rhombohedral Sr2EuV2O8 (#166) / r2SCAN shifted to the HSE06 gap / zero-frequency electronic refractive index 2.15 / electronic dielectric constant 4.61 / index of refraction at 589 nm 1.92 / optical anisotropy Δn in the long-wavelength limit 0.127 / Δn at 589 nm 0.063 / threshold energy for direct absorption of 1 per micrometer 1.65 eV
cubic RbK2BiSe3 (#198) / r2SCAN shifted to the HSE06 gap + SOC / zero-frequency electronic refractive index 2.21 / electronic dielectric constant 4.89 / index of refraction at 589 nm 2.46 / threshold energy for direct absorption of 1 per micrometer 2.64 eV / calculated blueshift of the absorption onset from the bandgap 0.02 eV / threshold energy for direct absorption of 10 per micrometer 2.69 eV